First-principles data

compound & system & functional & remark & onset of the O K-edge absorption (where the cross-section reaches 0.25 Mb) [eV] & centroid of the O K-edge absorption (over 528 to 548 eV) [eV] & peak energy of the O K-edge absorption (1st of 3 peaks) [eV] & peak energy of the O K-edge absorption (2nd of 3 peaks) [eV] & peak energy of the O K-edge absorption (3rd of 3 peaks) [eV] \\
\hline
InGaZnO4 quenched into the amorphous state at 270 K ps⁻¹ & O atom (neighbours Zn at 1.89 Å (which has 4 O), Zn at 1.95 Å (5 O), In at 2.02 Å (5 O); 3.09 Å from the defect) at an O vacancy (charge +2; the missing O was bonded to 1 In, 1 Ga and 2 Zn; nearest metals In at 2.4 Å, Zn at 2.4 Å, Ga at 2.6 Å, Zn at 3.0 Å and Zn at 3.2 Å), 1 eV broadening, energy scale calibrated to ZnO's measured peak & LAK with a full core hole on r2SCAN geometries & such values missed their lab check; a learned potential made the glass & 530.89 & 538.37 & 533.6 & 536.5 & 541.5 \\